Computed values

With DFT (r2SCAN), we obtain for nickel–aluminum divacancy in Ni₂Al₃ [#164] (remark: not checked against measurements; a lower path may exist) a migration volume (in the basal plane) of -3.3 Å³, a Vineyard attempt frequency (in the basal plane) of 66 THz and a magnitude of the saddle's imaginary frequency (in the basal plane) of 3.0 THz.
With DFT (r2SCAN), we obtain for Hf_Si-V_Si pair in HfSi [#62] (remark: not checked against measurements; uses lower magnetic states in which it wasn't relaxed) a migration volume (along a) of 12.0 Å³, a Vineyard attempt frequency (along a) of 4.0 THz and a magnitude of the saddle's imaginary frequency (along a) of 2.7 THz.
With DFT (r2SCAN), we obtain for Si_Ru-V_Ru pair in Ru₂Si [#62] (remark: not checked against measurements; a lower path may exist) a migration volume (along c) of 1.4 Å³, a Vineyard attempt frequency (along c) of 8.4 THz and a magnitude of the saddle's imaginary frequency (along c) of 3.6 THz.
Calculations on Ti vacancy in TiSi [Pnma] with DFT (r2SCAN) (remark: not checked against measurements) yield a migration volume (along a) of 8.6 Å³, a Vineyard attempt frequency (along a) of 18 THz and a magnitude of the saddle's imaginary frequency (along a) of 4.2 THz.
Calculations on a Si-site vacancy in W₅Si₃ [#140] with DFT (r2SCAN) (remark: not checked against measurements) yield a migration volume (along c) of 3.2 Å³, a Vineyard attempt frequency (along c) of 3.0 THz and a magnitude of the saddle's imaginary frequency (along c) of 5.8 THz.